crystal, symmetry, case, method, remark, result
"Si: the Si(001) surface with 3 Si added, structure 254ee4", -, -, r2SCAN, -, E_rel (start = 0) 0.43 eV
LaRh4In4, P4/nmm, -, r2SCAN, -, magnetic moment 0.00 μB per atom
Rb2BaTe2, "P-3m1, No. 164", -, r2SCAN+rVV10, -, formation energy per atom -1.49 eV per atom
Ca3CrN3H, "P63/m, No. 176", "(0001) face, spin polarization neglected", r2SCAN+rVV10, may be polar, surface energy 1.09 J/m2
CN|Si1Ge1|F with 15×10¹² electrons per cm², -, -, "Our DFT code (LDA, rigid bands)", -, bandgap Stark shift -31 meV
"CuInS2, doped with 10^18 cm⁻³ Zn, grown at 650 °C with anion share 1 and copper share 1", -, -, VASP (PBEsol), -, log10 of the hole concentration in cm⁻³ 20.41; acceptor ionisation energy 0.0495 eV; base-10 logarithm of the equilibrium solubility in cm⁻³ 20.91; dopant chemical potential relative to saturation -0.595 eV
V3SiN, Cmcm, (130) surface, RPBE, -, ΔE_ads of undissociated N2 at the RPBE level -0.26 eV
Y3AsS3, "Pm-3m, No. 221", -, r2SCAN, -, atomic volume 25.0 A^3/atom